| compound | symmetry | theory | magnetization M [μ_B/atom] |
|---|---|---|---|
| Pt8V | I4/mmm | r2SCAN meta-GGA | 0.02 |
| NNiOSc | P4/mmm | r2SCAN meta-GGA | 0.00 |
| Gd6IrO12 | R-3 | r2SCAN meta-GGA | 0.00 |
| BaMn3O12P3 | Imma | r²SCAN+U | 0.74 |